First-principles data

LAK on r2SCAN geometries run on a-InGaZnO4 obtained at a quenching rate of 270 K ps⁻¹, O atom (bonded to 1 In, 2 Ga and 1 Zn; to 1 In and 2 Ga without the defect; 3.91 Å from the defect) at an O vacancy holding one H (charge -1; as H on metal; the missing O was bonded to 1 In and 3 Zn; nearest metals In at 1.6 Å, In at 1.8 Å, Zn at 2.0 Å, Zn at 3.6 Å and In at 3.9 Å) (remark: such values missed their lab check; a learned potential made the glass; metals trap two of the electrons, and in HSE06 such forms are almost never as stable as charge +1; includes a lasting rearrangement of the glass) finished: ¹⁷O quadrupole coupling constant (C_Q) = 2.99 MHz